| Formula | System | Method | Remark | Result |
|---|---|---|---|---|
| amorphous SiO2 with a surface Si-CH3 density of 4.1 nm⁻² | etch step (*O)2Si(CH3)2 + HF(g) + HF(g) → (*O)SiF(CH3)2 + *OH + HF(g) (HF breaking the Si-O back bond, with a second HF as the proton's relay), attack on the 1.65 Å bond of the Si with pre-reaction bonds to O (1.64, 1.65 Å) and C (1.84, 1.85 Å), in a cell of 1.45 nm² | r2SCAN+rVV10 | not checked against measurements; a better way to the gas may need less; may include the release of crowding strain; one patch of a glass that a learned potential made; one site of one small amorphous model | E_des of the gaseous product 0.24 eV |
| β-Si3N4(0001) surface with 6.0 OH groups and 6.0 NH groups per nm² | etch step (*N)2(*NH)SiF + HF(g) + HF(g) → (*N)(*NH)SiF2 + *NH + HF(g) (HF breaking the Si-N back bond (to *N), with a second HF as the proton's relay), supercell cross-section 1.50 nm² | rev-vdW-DF2//r2SCAN+rVV10 | not checked against measurements; a better way to the gas may need less; the surface is metastable, as it has a lower form | E_des of the gaseous product 0.24 eV |
| H-covered Si(100)-(2×1) at 1 ML (one H per dimer atom) | reaction Si-H* + Ir(acac)3 → Si-Ir(acac)2* + Hacac (ligand exchange on a hydrogen-ended surface), periodic surface cell, 1.18 nm² | r2SCAN+rVV10 | not checked against measurements | desorption energy of the volatile product 0.99 eV |
| (2×1) phase of Cl-covered Si(001) | reaction SiH4(g) + Cl* → H* + SiH3Cl(g) (exchange with a surface group; the two bonds swap partners) at a surface Ge atom next to Si, periodic surface cell, 2.36 nm² | ωB97M-V//r2SCAN+rVV10 with a CCSD(T) cluster correction | not checked against measurements; includes a rearrangement after desorption; other bonds change too | desorption energy of the volatile product 0.03 eV |